DFT results

* HgCrIrO6 (space group C2): hybrid DFT (HSE06) calculated band gap 0.7 eV